First-principles data

When a surface Si atom (bonded to 3 N, and to O of the adsorbate; 0.2 Å below the adsorbate-free surface's top heavy atom) beside intact adsorbed O2 on clean β-Si$_3$N$_4$(0001) slab (adsorbed at a surface density of 0.67 × 10¹⁴ per cm²) is calculated with r2SCAN+rVV10 (remark: the surface is metastable, as it has a lower form; at best metastable, as a reacted form is lower), the distance from Si to its nearest bonded N neighbour is 1.63 angstrom, the largest bond length d(Si–N) is 1.83 angstrom and the surface–adsorbate Si–O bond length is 1.69 angstrom.